Simulation summary

crystal  symmetry  system  functional  computed E$_{g}$ [eV]
(0 1 0)-oriented orthorhombic Ag2 Ra1 S4 Sn1 surface  I222, No. 23  thickness t = 10.8 Å  DFT-HSE06  2.32
KLi2SbSe4  I-42m  (100) surface, 3.5 Å film  DFT-HSE06  2.86
monoclinic Co3 Mo2 Rh3  Pm, No. 6  -  DFT-PBEsol  0.00
(0 0 1)-oriented monoclinic Ag1 Ca1 La1 Se3 surface  P2$_{1}$/m, No. 11  thickness t = 17.9 Å  N12-SX  1.68
(11$\bar{2}$0)-oriented rhombohedral As1 Ga1 S1 Zn1 surface  R3m, No. 160  thickness t = 5.9 Å  SG4  1.17
(11$\bar{2}$0)-oriented rhombohedral N1 Y5 surface  R$\bar{3}$m, No. 166  thickness t = 6.9 Å  HSEsol  0.00
monoclinic Cl1 I2 Rh1  C2/m, No. 12  nanosheet, 2L  DFT-r2SCAN  1.34
monoclinic Al1 In2 N2 Sb1  Cm, No. 8  -  DFT-r2SCAN  0.00